r2SCAN+rVV10 run on layered hexagonal (held flat) GaN with Sr on 4.17% of the cation sites and Si on 4.17% of the cation sites, stress-free, one quasi-random Ga44Sr2Si2N48 cell finished: mean Ga charge state from Bader partitioning, positive for electron loss = 1.69 e, mean Sr charge state from Bader partitioning, positive for electron loss = 1.41 e, mean Si charge state from Bader partitioning, positive for electron loss = 3.11 e, mean N charge state from Bader partitioning, positive for electron loss = -1.74 e
r2SCAN-D4/SMD//B3LYP-D4 run on NH3-facilitated water attack on cluster-modeled SiGe (SiH3-GeH3) with Si-Ge bond rupture in an aqueous medium, 3 further explicit waters, etchant at 1 mol/L, direct path with no adduct (remark: this method missed its lab check; the change with temperature is unreliable; ωB97M-V's barriers for Ge and SiGe are far above those from measured etch rates) finished: log10 of the reaction rate per bond in 1/s from the Eyring equation at 80 °C with 1 M etchant = 2.2
LAK on r2SCAN geometries run on amorphous InGaZnO_x (In/Ga/Zn molar ratio 2/1/3), O atom (bonded to 1 In, 1 Ga and 2 Zn; to 1 Ga and 2 Zn without the defect; 2.61 Å from the defect) at two interstitial H from a split H2 (charge 0; as one H on metal and a hydroxyl; the metals nearest to either H are Zn at 1.7 Å, Zn at 1.8 Å, Zn at 2.2 Å, In at 2.6 Å and In at 2.8 Å) (remark: such values missed their lab check; a learned potential made the glass) finished: ¹⁷O NMR quadrupolar coupling parameter C_Q = -1.88 MHz
HSE06 run on cubic Y2O3 in Ia-3, Al on Y's site next to N on O's site, charge +2, spin 1/2, on the Y site with 6 O at a mean 2.28 Å, about C1 symmetry, nucleus: O with 1 N at 1.39 Å and 3 Y at 2.27 to 2.54 Å, 1.39 Å from the atom with the most spin finished: p-orbital spin population in the atom's PAW sphere = 0.137 electrons
rev-vdW-DF2 run on adsorbed hydrogen atom on an iridium (211) surface already bearing 2.2 acetylacetonate groups per square nanometer, 1.82 nm² cell, acac: acetylacetonate finished: d_min(H–Ir), adsorbate H to surface Ir = 1.75 Å
a mean-field microkinetic model on rev-vdW-DF2 (worse than guessing on published processes) run on thermal ALD of RuAl on Al-terminated RuAl(100) from Ru(acac)2(CO)2, then Al(N(CH3)2)3, then H2, doses: 10 Pa for 2 s then 100 Pa for 10 s then 100 Pa for 10 s, with 5 s purges, acac: acetylacetonate (remark: this model missed its lab check; the precursor already loosens a ligand as it lands; the model has no sink for the precursor's carbon, so any that stays limits growth; saturation is unsure, as dense layers rebuild the surface; no growth of RuAl, with solid Al2O3 favoured; that may be false, as this functional puts deposition too far uphill; the co-reactant alone keeps depositing its own metal) finished: net Al GPC at 400 °C = 0.47 atoms/nm², net Ru GPC at 400 °C = 0.13 atoms/nm²
r2SCAN+rVV10 run on Pt(MeCp)Me3 adsorbed on fluorinated rutile TiO2(110), with 5.2 terminal F and 5.2 bridging F per nm², coverage 0.87 per nm², intact (remark: the gap nearly closes, so it's sensitive to the cell and method; the surface is metastable, as it has a lower form) finished: nearest nonbonded approach of adsorbate H to surface F = 2.33 Å, maximum change in Pt–C bond length upon adsorption = -0.032 Å, maximum change in C–C bond length upon adsorption = 0.023 Å
PBEsol on HSE06 geometries run on rutile germanium dioxide in P42/mnm, Va_Ge–Sb_Ge complex, charge -2, spin 1/2, about C1 symmetry, nucleus: O with 2 Ge at 1.77 to 1.78 Å, 2.94 Å from the atom with the most spin (remark: the sign means little, as η is near 1) finished: ¹⁷O quadrupole coupling constant = -6.19 MHz
r2SCAN on PBEsol geometries run on cubic aluminum in Fm-3m, tungsten atoms randomly occupying aluminum lattice sites, 2.9 per 100 lattice sites finished: approx. Al share of PDOS(EF) = 75 %, approx. W share of PDOS(EF) = 26 %
HSE06 on r2SCAN geometries run on amorphous InGaZnO_x (In/Ga/Zn molar ratio 3/2/1), Ga atom (bonded to 4 O; 3.97 Å from the defect) at an O vacancy (charge +2; the missing O was bonded to 3 In and 1 Zn; nearest metals In at 2.3 Å, In at 2.3 Å, Zn at 2.5 Å, In at 2.5 Å and Ga at 3.4 Å) (remark: such values missed their lab check; a learned potential made the glass; includes a lasting rearrangement of the glass) finished: ⁷¹Ga quadrupolar coupling constant C_Q = 18.5 MHz
r2SCAN + one-dimensional multiphonon theory with HSE06 coupling run on sapphire (alumina), point defect Be_Al, net spin 1 μB at charge 0 and 0 μB at charge -1 (remark: from an extrapolated curve; near or past the s-wave limit, so it only shows fast capture; such values missed their lab check badly, and real capture can be far faster) finished: direct nonradiative multiphonon hole capture cross section at room temperature, initial charge state -1 = 7.3e-14 cm²
rev-vdW-DF2 run on (111)-oriented germanium passivated with one hydrogen atom on each topmost atom, ordered monolayer of the alkyne C6H10 (Ge-H* + R-C≡CH → Ge-CH=CHR*, R = butyl), 3.61 molecules per nm², 1 per cell (remark: this kind of calculation missed its lab check; such tilts were far too large) finished: polar angle of the tail axis measured from the substrate normal = 62 °